Simulation summary

Crystal  Case  Method  Remark  Result
the reaction Rh(cod)(Cp)* → Rh(cyclo[CH2CH2CHCHCH2CHCHCH])(Cp)* + H* on Rh(111) precovered with 1.3 (Cp) per nm²  1.57 nm² cell, cod: 1,5-cyclooctadiene  harmonic transition-state theory on r2SCAN+rVV10//rev-vdW-DF2  the same calculation in rev-vdW-DF2 missed its lab check on clean surfaces' barriers; any barrier to entering the layer is left out; the slab's lower magnetic state isn't used; may be too fast, as any rise to the separated fragments isn't counted  common logarithm of the reaction probability per surface collision from the gas phase at 300 °C, layer blocking not included 0.0
elementary step SiI3N(CH3)2* → N(CH3)2* + SiI3* over the Si termination of C49-TiSi2(021) indexed with a < c < b  -  harmonic transition-state theory on RPBE//rev-vdW-DF2  only an estimate, as no saddle converged  log10 of the reactive sticking coefficient at 300 °C -23.2
the reaction H2* → 2 H* on Al-terminated θ-CuAl2(001) precovered with 9.6 Cl per nm²  1.46 nm² cell  harmonic transition-state theory on r2SCAN+rVV10//rev-vdW-DF2  the same calculation in rev-vdW-DF2 missed its lab check on clean surfaces' barriers; the layer has a lower arrangement that the search missed; the saddle has no imaginary mode on a rigid slab; the surface itself rearranges; may include a further rebuilding of the surface; DFT didn't follow the whole path  common logarithm of the reaction probability per surface collision from the gas phase at 300 °C, layer blocking not included -10.1
reaction Ru(PhEt)(chd)* → Ru(chd)* + PhEt* on Ru(0001) precovered with 7.5 NH per nm²  1.59 nm² cell, PhEt: ethylbenzene, chd: 1,3-cyclohexadiene  harmonic transition-state theory on RPBE//rev-vdW-DF2  DFT didn't follow the whole path; may be too fast, as any rise to the separated fragments isn't counted  common logarithm of the reaction probability per surface collision from the gas phase at 300 °C, layer blocking not included -28.6
reaction Al(iPr-amd)I2* → Al(iPr-amd)I* + I* on Al/Co-terminated CoAl(110)  iPr-amd: N,N'-diisopropylacetamidinate  harmonic transition-state theory on RPBE//rev-vdW-DF2  the program warned about an electronic state  log10 of the reactive sticking coefficient at 300 °C 0.0
reaction HCl* → Cl* + H* on Si-terminated CoSi2(111) precovered with 8.1 Cl per nm²  1.12 nm² cell  harmonic transition-state theory on rev-vdW-DF2  this method missed its lab check on clean surfaces' barriers; the barrier may be too high, as the path starts above the reactants' lowest state; the surface itself rearranges  common logarithm of the reaction probability per surface collision from the gas phase at 300 °C, layer blocking not included -16.7
elementary step Si2H6_ad → 2 SiH3_ad on Mo(110) with an O precoverage of 8.0 × 10¹⁴ atoms/cm²  1.12 nm² cell  harmonic transition-state theory on RPBE//rev-vdW-DF2  the layer rearranges into a higher form than its reference, and a lower one may exist  common logarithm of the reaction probability per surface collision from the gas phase at 300 °C, layer blocking not included -0.6
splitting of Al(CH3)3* into Al(CH3)2* and CH3* on the aluminum-terminated (100) face of RuAl already carrying 22.3 adsorbed ruthenium atoms per square nanometer  1.07 nm² cell  harmonic transition-state theory on RPBE//rev-vdW-DF2  the program warned about an electronic state; the layer is metastable; no saddle was found on the path; may be too fast, as any rise to the separated fragments isn't counted  log10 of the reactive sticking coefficient at 300 °C 0.0